Computed values

When unstrained Ga2O3 (C2/m) is measured, the band gap is 4.9 eV (direct). According to HSE06@PBE, beta-Ga<sub>2</sub>O<sub>3</sub> (under biaxial strain of +2.4% in the (001) plane, other dimensions fixed) has a theoretical energy gap of 3.55 eV.